[WC] Na4ZnAs2 [R-3m]: orientationally averaged effective hole mass (harmonic average) = 0.667 m₀
[r2SCAN meta-GGA] tetragonal Al2SiS [No. 122]: orientationally averaged effective hole mass (harmonic average) = 0.597 m₀, Hill-averaged shear modulus GH = 38.78 GPa, modulus of elasticity (Hill average) = 98.62 GPa, c11 = 103.8 GPa, c12 = 58.87 GPa
[r2SCAN meta-GGA] Ag2InGaO4 [R-3m], 1 + 1 superlattice: orientationally averaged effective hole mass (harmonic average) = 0.866 m₀
[r2SCAN meta-GGA] tetragonal K5AuO2Te [No. 123]: orientationally averaged effective hole mass (harmonic average) = 2.056 m₀
[revTPSS] rhombohedral Ca2SbI [No. 166]: orientationally averaged effective hole mass (harmonic average) = 0.491 m₀
[r2SCAN meta-GGA] monoclinic Na3In3Se2S4 [No. 12] (remark: doubtful): orientationally averaged effective hole mass (harmonic average) = 0.674 m₀
[GGA-PBEsol] monoclinic KPS [No. 11] (remark: doubtful: the gap is so narrow that the bands may be inverted): orientationally averaged effective hole mass (harmonic average) = 0.416 m₀
[r2SCAN+D3(BJ)+SOC] monoclinic Al2B2As3P [No. 6]: orientationally averaged effective hole mass (harmonic average) = 0.392 m₀, energy relative to the composition-weighted average of AlBP2 and AlBAs2 in their Pmn21 forms = 27.90 meV/atom